lutetium/indium arsenide (110) was studied in r²SCAN with HSE06 band edges (remark: this method failed a lab check: a barrier's change between two contacts on one III–V crystal; this method failed a lab check: a barrier's change between two nitrides or other such compounds on Si or Ge), where its n-type barrier height equals -0.39 eV and its p-type barrier height equals 0.64 eV. Ca3Ti2O7(100) contacted by tantalum(100) was studied in r²SCAN+rVV10 with HSE06 band edges (remark: this method failed a lab check: a barrier's change between two metals on one substrate), where its n-type barrier height equals 0.23 eV and its p-type barrier height equals 3.81 eV. Within r²SCAN+rVV10 with HSE06 band edges, copper germanium selenide (010) contacted by LaRh2(110) (remark: this method failed a lab check: a barrier's change between two metals on one substrate) is found to have an n-type barrier height of -0.09 eV and a p-type barrier height of 0.57 eV. Within r²SCAN+rVV10 with HSE06 band edges, calcium chromate (100) contacted by magnesium(0001) (remark: this method failed a lab check: a barrier's change between two metals on one substrate) is found to have an n-type barrier height of 0.17 eV and a p-type barrier height of 3.39 eV. rhombohedral gallium oxide (0001) contacted by Ni2In3(0001) was studied in r²SCAN+rVV10 with HSE06 band edges (remark: this method failed a lab check: a barrier's change between two metals on one substrate), where its n-type barrier height equals 1.24 eV and its p-type barrier height equals 3.39 eV. Within r²SCAN with HSE06 band edges, Ag3Sn on β-Ga2O3(100) (remark: this method failed its lab check) is found to have an n-type barrier height of 0.53 eV and a p-type barrier height of 3.66 eV. TaNi2/3C-SiC(001) was studied in r²SCAN with HSE06 band edges (remark: this method failed its lab check), where its n-type barrier height equals 0.67 eV and its p-type barrier height equals 1.55 eV. Within r²SCAN with HSE06 band edges, ytterbium/c-BN(001) (remark: this method failed its lab check) is found to have an n-type barrier height of 4.45 eV and a p-type barrier height of 1.34 eV. Within r²SCAN+rVV10 with HSE06 band edges, SnF3(100) contacted by cobalt monosilicide (100) (remark: this method failed a lab check: a barrier's change between two metals on one substrate) is found to have an n-type barrier height of 1.37 eV and a p-type barrier height of 2.60 eV. ruthenium/aluminum antimonide (001) was studied in r²SCAN with HSE06 band edges (remark: this method failed a lab check: a barrier's change between two contacts on one III–V crystal; this method failed a lab check: a barrier's change between two nitrides or other such compounds on Si or Ge), where its n-type barrier height equals 0.94 eV and its p-type barrier height equals 0.63 eV. Ti3Ga/gallium nitride (000-1) was studied in r²SCAN with HSE06 band edges (remark: this method failed its lab check), where its n-type barrier height equals 0.35 eV and its p-type barrier height equals 2.80 eV. Within r²SCAN with HSE06 band edges, titanium digermanide/6H-SiC(0001) (remark: this method failed its lab check) is found to have an n-type barrier height of 0.80 eV and a p-type barrier height of 2.11 eV. Within r²SCAN with hybrid band edges, an a-Be0.8Al0.2O1.1/gallium nitride gate stack (remark: a learned potential made the glass; this method failed a lab check: barrier for electrons) is found to have a conduction-edge offset (Be0.8Al0.2O1.1 relative to GaN) of 3.024 eV. Within r²SCAN+rVV10 with HSE06 band edges, I4/mcm Mo2B(211) on Pm-3m BaZrO3(100) (remark: this method failed a lab check: a barrier's change between two metals on one substrate) is found to have an n-type barrier height of 1.19 eV and a p-type barrier height of 3.49 eV. Fm-3m Pt(111) on Pna21 MgGeN2(100) was studied in r²SCAN+rVV10 with HSE06 band edges (remark: this method failed a lab check: a barrier's change between two metals on one substrate), where its n-type barrier height equals 2.27 eV and its p-type barrier height equals 1.90 eV. Within r²SCAN+rVV10 with HSE06 band edges, the indium(101)/brookite-type titanium dioxide (110) interface is found to have an n-type barrier height of 0.34 eV. praseodymium oxyiodide (001) contacted by iron(100) was studied in r²SCAN+rVV10 with HSE06 band edges (remark: this method failed a lab check: a barrier's change between two metals on one substrate; 4f levels left out), where its n-type barrier height equals 0.93 eV and its p-type barrier height equals 3.39 eV. Within r²SCAN with HSE06 band edges, zirconium digermanide/AlGaN2(0001) (remark: this method failed its lab check) is found to have an n-type barrier height of 1.58 eV and a p-type barrier height of 2.61 eV. yttrium monosilicide/c-BN(001) was studied in r²SCAN with HSE06 band edges (remark: this method failed its lab check), where its n-type barrier height equals 3.30 eV and its p-type barrier height equals 2.48 eV. ZrBi/6H-SiC(000-1) was studied in r²SCAN with HSE06 band edges (remark: this method failed its lab check), where its n-type barrier height equals 1.28 eV and its p-type barrier height equals 1.63 eV. Within r²SCAN+rVV10 with HSE06 band edges, I4/m Zr5Te4(110) on I41/amd ZrSiO4(110) (remark: this method failed a lab check: a barrier's change between two metals on one substrate) is found to have an n-type barrier height of 1.24 eV and a p-type barrier height of 5.25 eV. Within r²SCAN with HSE06 band edges, Ni2Ga3/4H-SiC(000-1) (remark: this method failed its lab check) is found to have an n-type barrier height of 1.51 eV and a p-type barrier height of 1.63 eV. the iridium(001)/aluminum fluoride (11−20) interface was studied in r²SCAN+rVV10 with HSE06 band edges, where its n-type barrier height equals 3.51 eV. platinum digermanide/germanium(001) was studied in r²SCAN with HSE06 band edges, where its n-type barrier height equals 0.74 eV and its p-type barrier height equals -0.09 eV. P21/m Nb2Se3(10-1) on Pnma SrCO3(101) was studied in r²SCAN+rVV10 with HSE06 band edges (remark: this method failed a lab check: a barrier's change between two metals on one substrate), where its n-type barrier height equals 3.81 eV and its p-type barrier height equals 2.59 eV. Within r²SCAN with HSE06 band edges, PdSn3 on 4H-SiC(0001) (remark: this method failed its lab check) is found to have an n-type barrier height of 1.58 eV and a p-type barrier height of 1.56 eV. Within r²SCAN with HSE06 band edges, VAu2 on CdZnTe2(001) (remark: this method failed its lab check) is found to have an n-type barrier height of 0.65 eV and a p-type barrier height of 0.83 eV. the tungsten(110)/Mg-terminated potassium magnesium fluoride (001) interface was studied in r²SCAN+rVV10 with HSE06 band edges, where its n-type barrier height equals 4.30 eV. the rhodium(001)/calcium fluoride (111) interface was studied in r²SCAN+rVV10 with HSE06 band edges, where its n-type barrier height equals 4.35 eV. Within r²SCAN with HSE06 band edges, nickel monoaluminide/zinc oxide (10-10) (remark: this method failed its lab check) is found to have an n-type barrier height of -0.13 eV and a p-type barrier height of 2.63 eV. Within r²SCAN+rVV10 with HSE06 band edges, I41/amd YSi2(001) on F-43m InSb(110) (remark: this method failed a lab check: a barrier's change between two metals on one substrate) is found to have an n-type barrier height of -0.29 eV and a p-type barrier height of 0.38 eV. titanium nickel tin (110) contacted by Co2FeAl(110) was studied in r²SCAN+rVV10 with HSE06 band edges (remark: this method failed a lab check: a barrier's change between two metals on one substrate), where its n-type barrier height equals 0.17 eV and its p-type barrier height equals 0.42 eV.